Simulation summary

With PBEsol, we obtain for distrontium copper trioxide (Sr2CuO3) (Immm, orthorhombic) ((100) biaxial strain, ε = +1.5%) a density of states N(E) averaged over approximately E_F ± 0.2 eV of 0.121 states/eV per atom, a strain energy per atom of 4.866 meV per atom and a mean in-plane stress σ_∥ (positive = tensile) of 3.868 GPa.